At the LAK on r²SCAN geometries level, an In atom (neighbours O at 2.13, 2.13, 2.16, 2.22, 2.23 and 2.28 Å; nearest metal Zn at 3.03 Å; 5.09 Å from the defect) at an O vacancy (charge +1; the missing O was bonded to 4 In; nearest metals In at 1.9 Å, In at 2.1 Å, In at 2.3 Å, In at 2.8 Å and Zn at 3.8 Å) in amorphous In-Ga-Zn-O (In:Ga:Zn = 3:1:1) (remark: not checked against measurements; a learned potential made the glass; the structure isn't a minimum in HSE06; the isotropic part lacks core polarization; this form is never the stable one in HSE06) shows an isotropic ¹¹⁵In hyperfine coupling of 60.4 MHz, a principal ¹¹⁵In hyperfine value (smallest in size) of 57.5 MHz, a principal ¹¹⁵In hyperfine value (middle in size) of 57.6 MHz and a principal ¹¹⁵In hyperfine value (largest in size) of 66.1 MHz.
According to HSE06 on r²SCAN geometries, an In atom (neighbours O at 2.01, 2.08, 2.18, 2.23 and 2.24 Å; nearest metal Zn at 2.93 Å; 5.02 Å from the defect) at an O vacancy (charge +1; the missing O was bonded to 1 In, 1 Ga and 2 Zn; nearest metals Zn at 1.8 Å, Zn at 1.8 Å, In at 2.6 Å, Ga at 2.9 Å and Zn at 3.5 Å) in amorphous In-Ga-Zn oxide (In:Ga:Zn = 5:1:6) (remark: not checked against measurements; a learned potential made the glass; it may ionize in a larger cell; this method's Ga and In couplings were 30 to 70% too small in two measured radicals; the isotropic part lacks core polarization; this form is never the stable one in HSE06) has an isotropic ¹¹⁵In hyperfine coupling of 77.6 MHz, a principal ¹¹⁵In hyperfine value (smallest in size) of 74.7 MHz, a principal ¹¹⁵In hyperfine value (middle in size) of 74.7 MHz and a principal ¹¹⁵In hyperfine value (largest in size) of 83.5 MHz.
According to LAK on r²SCAN geometries, an In atom (neighbours O at 2.10, 2.11, 2.13, 2.32 and 2.53 Å; nearest metal Zn at 3.10 Å; 2.11 Å from the defect) at an O vacancy (charge +1; the missing O was bonded to 1 In and 2 Zn; nearest metals Zn at 1.7 Å, Zn at 1.9 Å, In at 2.1 Å, Zn at 3.4 Å and Zn at 3.5 Å) in amorphous indium zinc oxide with an atomic In:Zn ratio of 1:1 (remark: not checked against measurements; a learned potential made the glass; the isotropic part lacks core polarization; this form is never the stable one in HSE06) has an isotropic ¹¹⁵In hyperfine coupling of 227 MHz, a principal ¹¹⁵In hyperfine value (smallest in size) of 199 MHz, a principal ¹¹⁵In hyperfine value (middle in size) of 200 MHz and a principal ¹¹⁵In hyperfine value (largest in size) of 283 MHz.
At the LAK on r²SCAN geometries level, an In atom (neighbours O at 2.07, 2.14, 2.15, 2.16 and 2.22 Å; nearest metal Ga at 2.93 Å; 5.01 Å from the defect) at an O vacancy (charge +1; the missing O was bonded to 3 In and 1 Zn; nearest metals In at 2.0 Å, Zn at 2.1 Å, In at 2.2 Å, In at 2.6 Å and Zn at 3.6 Å) in amorphous In-Ga-Zn-O (In:Ga:Zn = 2:1:2) (remark: not checked against measurements; a learned potential made the glass; the isotropic part lacks core polarization; this form is never the stable one in HSE06) shows an isotropic ¹¹⁵In hyperfine coupling of 41.5 MHz, a principal ¹¹⁵In hyperfine value (smallest in size) of 40.9 MHz, a principal ¹¹⁵In hyperfine value (middle in size) of 41.4 MHz and a principal ¹¹⁵In hyperfine value (largest in size) of 42.2 MHz.
According to DFT (r2SCAN), an In atom (neighbours O at 2.03, 2.08, 2.13, 2.18 and 2.30 Å; nearest metal Ga at 2.95 Å; 4.71 Å from the defect) at an O vacancy (charge +1; the missing O was bonded to 1 In, 1 Ga and 1 Zn; nearest metals Ga at 1.7 Å, In at 2.0 Å, Zn at 2.3 Å, In at 3.2 Å and Zn at 3.4 Å) in amorphous In-Ga-Zn oxide (In:Ga:Zn = 4:2:3) (remark: not checked against measurements; a learned potential made the glass; this method's Ga and In couplings were 30 to 70% too small in two measured radicals; the isotropic part lacks core polarization; this form is never the stable one in HSE06) has an isotropic ¹¹⁵In hyperfine coupling of 31.6 MHz, a principal ¹¹⁵In hyperfine value (smallest in size) of 28.4 MHz, a principal ¹¹⁵In hyperfine value (middle in size) of 28.9 MHz and a principal ¹¹⁵In hyperfine value (largest in size) of 37.5 MHz.
At the LAK on r²SCAN geometries level, an In atom (neighbours O at 2.14, 2.14, 2.17, 2.25, 2.28 and 2.47 Å; nearest metal Zn at 3.02 Å; 5.07 Å from the defect) at an O vacancy (charge +1; the missing O was bonded to 1 In and 2 Ga; nearest metals Ga at 1.7 Å, In at 2.2 Å, Ga at 2.5 Å, Zn at 3.0 Å and Ga at 3.5 Å) in amorphous InGaZnO4 of low density (5.53 g/cm³) (remark: not checked against measurements; a learned potential made the glass; it may ionize in a larger cell; the isotropic part lacks core polarization; this form is never the stable one in HSE06) shows an isotropic ¹¹⁵In hyperfine coupling of 42.3 MHz, a principal ¹¹⁵In hyperfine value (smallest in size) of 41.0 MHz, a principal ¹¹⁵In hyperfine value (middle in size) of 41.2 MHz and a principal ¹¹⁵In hyperfine value (largest in size) of 44.6 MHz.
At the LAK on r²SCAN geometries level, an In atom (neighbours O at 2.08, 2.13, 2.13, 2.15, 2.16 and 2.56 Å; nearest metal Zn at 2.99 Å; 4.53 Å from the defect) at an O vacancy holding one H (charge 0; as H on metal; the missing O was bonded to 1 In and 3 Zn; nearest metals Zn at 1.9 Å, Zn at 2.2 Å, In at 2.2 Å, Zn at 2.4 Å and Zn at 3.2 Å) in amorphous In-Ga-Zn-O (In:Ga:Zn = 2:1:3) (remark: not checked against measurements; a learned potential made the glass; it may ionize in a larger cell; the isotropic part lacks core polarization; this form is never the stable one in HSE06) shows an isotropic ¹¹⁵In hyperfine coupling of 87.0 MHz, a principal ¹¹⁵In hyperfine value (smallest in size) of 83.0 MHz, a principal ¹¹⁵In hyperfine value (middle in size) of 84.0 MHz and a principal ¹¹⁵In hyperfine value (largest in size) of 94.0 MHz.
According to LAK on r²SCAN geometries, an In atom (neighbours O at 2.10, 2.11, 2.19, 2.19 and 2.21 Å; nearest metal Ga at 2.88 Å; 2.4 Å from the defect) at an O vacancy holding one H (charge 0; as H on metal; the missing O was bonded to 3 In and 1 Ga; nearest metals Ga at 2.2 Å, In at 2.4 Å, In at 2.5 Å, In at 2.6 Å and Zn at 3.1 Å) in amorphous In-Ga-Zn-O (In:Ga:Zn = 1:2:1) (remark: not checked against measurements; a learned potential made the glass; it may ionize in a larger cell; the isotropic part lacks core polarization; this form is never the stable one in HSE06) has an isotropic ¹¹⁵In hyperfine coupling of 202 MHz, a principal ¹¹⁵In hyperfine value (smallest in size) of 200 MHz, a principal ¹¹⁵In hyperfine value (middle in size) of 200 MHz and a principal ¹¹⁵In hyperfine value (largest in size) of 206 MHz.
According to LAK on r²SCAN geometries, an In atom (neighbours O at 2.08, 2.10, 2.10, 2.14 and 2.33 Å; nearest metal Zn at 3.13 Å; 2.52 Å from the defect) at an O vacancy (charge +1; the missing O was bonded to 4 In; nearest metals In at 1.7 Å, In at 2.4 Å, In at 2.5 Å, In at 2.8 Å and Zn at 3.6 Å) in amorphous indium zinc oxide with an atomic In:Zn ratio of 2:1 (remark: not checked against measurements; a learned potential made the glass; it may ionize in a larger cell; the isotropic part lacks core polarization; this form is never the stable one in HSE06) has an isotropic ¹¹⁵In hyperfine coupling of 23.3 MHz, a principal ¹¹⁵In hyperfine value (smallest in size) of 21.2 MHz, a principal ¹¹⁵In hyperfine value (middle in size) of 21.3 MHz and a principal ¹¹⁵In hyperfine value (largest in size) of 27.3 MHz.
According to HSE06 on r²SCAN geometries, an In atom (neighbours O at 2.13, 2.16, 2.28, 2.29 and 2.39 Å; nearest metal Ga at 3.21 Å; 1.94 Å from the defect) with the most spin in its sphere at an O vacancy (charge +1; the missing O was bonded to 3 In and 1 Ga; nearest metals In at 1.9 Å, In at 2.0 Å, Ga at 2.4 Å, In at 2.8 Å and Zn at 3.3 Å) in amorphous In-Ga-Zn oxide (In:Ga:Zn = 2:1:1) (remark: not checked against measurements; a learned potential made the glass; it may ionize in a larger cell; this method's Ga and In couplings were 30 to 70% too small in two measured radicals; the isotropic part lacks core polarization; this form is never the stable one in HSE06) has an isotropic ¹¹⁵In hyperfine coupling of 4307 MHz, a principal ¹¹⁵In hyperfine value (smallest in size) of 4237 MHz, a principal ¹¹⁵In hyperfine value (middle in size) of 4238 MHz and a principal ¹¹⁵In hyperfine value (largest in size) of 4447 MHz.
According to LAK on r²SCAN geometries, an In atom (neighbours O at 2.10, 2.11, 2.12, 2.12 and 2.18 Å; nearest metal Zn at 2.98 Å; 4.72 Å from the defect) at an O vacancy (charge +1; the missing O was bonded to 4 Zn; nearest metals Zn at 1.8 Å, Zn at 1.9 Å, Zn at 2.0 Å, Zn at 3.0 Å and Zn at 3.3 Å) in amorphous In-Ga-Zn-O (In:Ga:Zn = 1:1:4) (remark: not checked against measurements; a learned potential made the glass; it may ionize in a larger cell; the isotropic part lacks core polarization; this form is never the stable one in HSE06) has an isotropic ¹¹⁵In hyperfine coupling of 144 MHz, a principal ¹¹⁵In hyperfine value (smallest in size) of 142 MHz, a principal ¹¹⁵In hyperfine value (middle in size) of 143 MHz and a principal ¹¹⁵In hyperfine value (largest in size) of 146 MHz.
At the LAK on r²SCAN geometries level, an In atom (neighbours O at 2.06, 2.07, 2.09, 2.33 and 2.40 Å; nearest metal Ga at 3.06 Å; 2.02 Å from the defect) at an O vacancy (charge +1; the missing O was bonded to 1 In and 2 Ga; nearest metals Ga at 1.8 Å, Ga at 1.9 Å, In at 2.0 Å, Ga at 3.0 Å and Ga at 3.3 Å) in amorphous indium gallium oxide with an atomic In:Ga ratio of 1:2 (remark: not checked against measurements; a learned potential made the glass; the isotropic part lacks core polarization; this form is never the stable one in HSE06) shows an isotropic ¹¹⁵In hyperfine coupling of 712 MHz, a principal ¹¹⁵In hyperfine value (smallest in size) of 685 MHz, a principal ¹¹⁵In hyperfine value (middle in size) of 689 MHz and a principal ¹¹⁵In hyperfine value (largest in size) of 761 MHz.
At the LAK on r²SCAN geometries level, an In atom (neighbours O at 2.03, 2.12, 2.14 and 2.21 Å; nearest metal Zn at 3.01 Å; 1.99 Å from the defect) with the most spin in its sphere at an O vacancy (charge +1; the missing O was bonded to 1 In and 3 Zn; nearest metals Zn at 2.0 Å, In at 2.0 Å, Zn at 2.3 Å, Zn at 2.4 Å and Zn at 3.6 Å) in amorphous indium zinc oxide with an atomic In:Zn ratio of 1:5 (remark: not checked against measurements; a learned potential made the glass; the isotropic part lacks core polarization; this form is never the stable one in HSE06) shows an isotropic ¹¹⁵In hyperfine coupling of 975 MHz, a principal ¹¹⁵In hyperfine value (smallest in size) of 921 MHz, a principal ¹¹⁵In hyperfine value (middle in size) of 924 MHz and a principal ¹¹⁵In hyperfine value (largest in size) of 1081 MHz.
At the LAK on r²SCAN geometries level, an In atom (neighbours O at 2.11, 2.12, 2.14, 2.26, 2.32 and 2.38 Å; H at 2.20 Å; nearest metal In at 3.24 Å; 2.2 Å from the defect) at interstitial H (charge 0; as H on metal; nearest metals In at 2.2 Å, In at 2.6 Å, Ga at 2.6 Å, In at 2.7 Å and In at 3.0 Å) in amorphous In-Ga-Zn oxide (In:Ga:Zn = 4:1:1) (remark: a learned potential made the glass; the structure isn't a minimum in HSE06; the isotropic part lacks core polarization; this form is never the stable one in HSE06) shows an isotropic ¹¹⁵In hyperfine coupling of -344 MHz, a principal ¹¹⁵In hyperfine value (smallest in size) of -327 MHz, a principal ¹¹⁵In hyperfine value (middle in size) of -350 MHz and a principal ¹¹⁵In hyperfine value (largest in size) of -356 MHz.
At the DFT (r2SCAN) level, an In atom (neighbours O at 2.09, 2.18, 2.19, 2.25, 2.30 and 2.37 Å; nearest metal Ga at 3.03 Å; 3.36 Å from the defect) at an O vacancy (charge +1; the missing O was bonded to 1 In, 1 Ga and 1 Zn; nearest metals In at 2.2 Å, Ga at 2.5 Å, Zn at 2.6 Å, Zn at 2.7 Å and In at 3.4 Å) in amorphous In-Ga-Zn-O (In:Ga:Zn = 3:2:1) (remark: not checked against measurements; a learned potential made the glass; it may ionize in a larger cell; this method's Ga and In couplings were 30 to 70% too small in two measured radicals; the isotropic part lacks core polarization; this form is never the stable one in HSE06) shows an isotropic ¹¹⁵In hyperfine coupling of 258 MHz, a principal ¹¹⁵In hyperfine value (smallest in size) of 256 MHz, a principal ¹¹⁵In hyperfine value (middle in size) of 257 MHz and a principal ¹¹⁵In hyperfine value (largest in size) of 259 MHz.
According to LAK on r²SCAN geometries, an In atom (neighbours O at 2.00, 2.06, 2.07, 2.19 and 2.64 Å; nearest metal Ga at 3.27 Å; 4.62 Å from the defect) at an O vacancy holding two H (charge +1; as H2; the missing O was bonded to 1 In and 2 Ga; nearest metals Ga at 2.1 Å, In at 2.5 Å, Ga at 2.6 Å, Ga at 2.9 Å and Ga at 3.4 Å) in amorphous In-Ga-Zn-O (In:Ga:Zn = 1:4:1) (remark: not checked against measurements; a learned potential made the glass; the isotropic part lacks core polarization; this form is never the stable one in HSE06) has an isotropic ¹¹⁵In hyperfine coupling of 76.0 MHz, a principal ¹¹⁵In hyperfine value (smallest in size) of 74.0 MHz, a principal ¹¹⁵In hyperfine value (middle in size) of 75.0 MHz and a principal ¹¹⁵In hyperfine value (largest in size) of 79.0 MHz.
At the DFT (r2SCAN) level, an In atom (neighbours O at 2.08, 2.09, 2.11, 2.17 and 2.20 Å; nearest metal Zn at 3.05 Å; 4.82 Å from the defect) at an O vacancy (charge +1; the missing O was bonded to 2 In and 2 Zn; nearest metals In at 2.0 Å, Zn at 2.3 Å, Zn at 2.5 Å, In at 2.7 Å and Zn at 3.2 Å) in amorphous indium zinc oxide with an atomic In:Zn ratio of 1:2 (remark: not checked against measurements; a learned potential made the glass; it may ionize in a larger cell; this method's Ga and In couplings were 30 to 70% too small in two measured radicals; the isotropic part lacks core polarization; this form is never the stable one in HSE06) shows an isotropic ¹¹⁵In hyperfine coupling of 51.3 MHz, a principal ¹¹⁵In hyperfine value (smallest in size) of 50.0 MHz, a principal ¹¹⁵In hyperfine value (middle in size) of 50.2 MHz and a principal ¹¹⁵In hyperfine value (largest in size) of 53.6 MHz.
At the LAK on r²SCAN geometries level, an In atom (neighbours O at 2.07, 2.17, 2.17, 2.17 and 2.29 Å; nearest metal Zn at 3.19 Å; 4.63 Å from the defect) at an O vacancy (charge +1; the missing O was bonded to 4 In; nearest metals In at 2.0 Å, In at 2.4 Å, In at 2.6 Å, In at 2.6 Å and Zn at 3.3 Å) in amorphous In-Ga-Zn oxide (In:Ga:Zn = 5:1:3) (remark: not checked against measurements; a learned potential made the glass; it may ionize in a larger cell; the isotropic part lacks core polarization) shows an isotropic ¹¹⁵In hyperfine coupling of 127 MHz, a principal ¹¹⁵In hyperfine value (smallest in size) of 122 MHz, a principal ¹¹⁵In hyperfine value (middle in size) of 123 MHz and a principal ¹¹⁵In hyperfine value (largest in size) of 134 MHz.
According to HSE06 on r²SCAN geometries, an In atom (neighbours O at 2.14, 2.17, 2.17, 2.21 and 2.26 Å; nearest metal Zn at 3.14 Å; 2.0 Å from the defect) with the most spin in its sphere at an O vacancy (charge +1; the missing O was bonded to 2 In and 2 Zn; nearest metals In at 2.0 Å, Zn at 2.4 Å, In at 2.5 Å, Zn at 2.7 Å and Zn at 2.8 Å) in amorphous indium zinc oxide with an atomic In:Zn ratio of 1:3 (remark: not checked against measurements; a learned potential made the glass; it may ionize in a larger cell; this method's Ga and In couplings were 30 to 70% too small in two measured radicals; the isotropic part lacks core polarization; this form is never the stable one in HSE06) has an isotropic ¹¹⁵In hyperfine coupling of 2158 MHz, a principal ¹¹⁵In hyperfine value (smallest in size) of 2095 MHz, a principal ¹¹⁵In hyperfine value (middle in size) of 2099 MHz and a principal ¹¹⁵In hyperfine value (largest in size) of 2280 MHz.
According to LAK on r²SCAN geometries, an In atom (neighbours O at 2.09, 2.10, 2.11, 2.24, 2.30 and 2.31 Å; nearest metal Zn at 2.98 Å; 4.73 Å from the defect) at an O vacancy (charge +1; the missing O was bonded to 4 Zn; nearest metals Zn at 1.8 Å, Zn at 2.1 Å, Zn at 2.7 Å, Zn at 2.8 Å and Ga at 3.5 Å) in amorphous In-Ga-Zn oxide (In:Ga:Zn = 1:3:6) (remark: not checked against measurements; a learned potential made the glass; the isotropic part lacks core polarization; this form is never the stable one in HSE06) has an isotropic ¹¹⁵In hyperfine coupling of 37.2 MHz, a principal ¹¹⁵In hyperfine value (smallest in size) of 36.6 MHz, a principal ¹¹⁵In hyperfine value (middle in size) of 36.8 MHz and a principal ¹¹⁵In hyperfine value (largest in size) of 38.3 MHz.
According to HSE06 on r²SCAN geometries, an In atom (neighbours O at 2.06, 2.10, 2.13, 2.19 and 2.33 Å; nearest metal Ga at 3.03 Å; 4.63 Å from the defect) at an O vacancy (charge +1; the missing O was bonded to 1 In and 2 Ga; nearest metals Ga at 2.0 Å, In at 2.1 Å, Ga at 2.6 Å, Ga at 2.9 Å and In at 3.6 Å) in amorphous indium gallium oxide with an atomic In:Ga ratio of 2:1 (remark: not checked against measurements; a learned potential made the glass; the structure isn't a minimum in HSE06; it may ionize in a larger cell; this method's Ga and In couplings were 30 to 70% too small in two measured radicals; the isotropic part lacks core polarization; this form is never the stable one in HSE06) has an isotropic ¹¹⁵In hyperfine coupling of 177 MHz, a principal ¹¹⁵In hyperfine value (smallest in size) of 175 MHz, a principal ¹¹⁵In hyperfine value (middle in size) of 176 MHz and a principal ¹¹⁵In hyperfine value (largest in size) of 179 MHz.
According to DFT (r2SCAN), an In atom (neighbours O at 2.02, 2.05, 2.14, 2.25, 2.43 and 2.46 Å; nearest metal Ga at 3.09 Å; 3.33 Å from the defect) at interstitial H (charge 0; as H on metal; nearest metals Zn at 1.7 Å, Zn at 1.9 Å, Zn at 2.7 Å, In at 3.0 Å and Zn at 3.1 Å) in amorphous In-Ga-Zn-O (In:Ga:Zn = 3:1:2) (remark: a learned potential made the glass; the structure isn't a minimum in HSE06; this method's Ga and In couplings were 30 to 70% too small in two measured radicals; the isotropic part lacks core polarization; this form is never the stable one in HSE06) has an isotropic ¹¹⁵In hyperfine coupling of -18.3 MHz, a principal ¹¹⁵In hyperfine value (smallest in size) of -17.6 MHz, a principal ¹¹⁵In hyperfine value (middle in size) of -18.6 MHz and a principal ¹¹⁵In hyperfine value (largest in size) of -18.7 MHz.
According to DFT (r2SCAN), an In atom (neighbours O at 2.06, 2.09, 2.11, 2.11 and 2.23 Å; nearest metal Ga at 2.96 Å; 4.76 Å from the defect) at an O vacancy (charge +1; the missing O was bonded to 1 In and 2 Ga; nearest metals Ga at 1.7 Å, In at 1.9 Å, Ga at 2.5 Å, Ga at 3.3 Å and In at 3.4 Å) in amorphous indium gallium oxide with an atomic In:Ga ratio of 1:1 (remark: not checked against measurements; a learned potential made the glass; this method's Ga and In couplings were 30 to 70% too small in two measured radicals; the isotropic part lacks core polarization; this form is never the stable one in HSE06) has an isotropic ¹¹⁵In hyperfine coupling of 36.4 MHz, a principal ¹¹⁵In hyperfine value (smallest in size) of 33.9 MHz, a principal ¹¹⁵In hyperfine value (middle in size) of 34.2 MHz and a principal ¹¹⁵In hyperfine value (largest in size) of 41.1 MHz.
According to HSE06 on r²SCAN geometries, an In atom (neighbours O at 2.10, 2.16, 2.18, 2.19, 2.20 and 2.34 Å; nearest metal Zn at 3.11 Å; 3.91 Å from the defect) at interstitial H (charge 0; as H on metal; nearest metals Zn at 1.7 Å, In at 1.8 Å, Zn at 2.7 Å, Ga at 3.3 Å and In at 3.4 Å) in amorphous In-Ga-Zn oxide (In:Ga:Zn = 1:1:2) (remark: a learned potential made the glass; the structure isn't a minimum in HSE06; this method's Ga and In couplings were 30 to 70% too small in two measured radicals; the isotropic part lacks core polarization; this form is never the stable one in HSE06) has an isotropic ¹¹⁵In hyperfine coupling of -153 MHz, a principal ¹¹⁵In hyperfine value (smallest in size) of -149 MHz, a principal ¹¹⁵In hyperfine value (middle in size) of -153 MHz and a principal ¹¹⁵In hyperfine value (largest in size) of -158 MHz.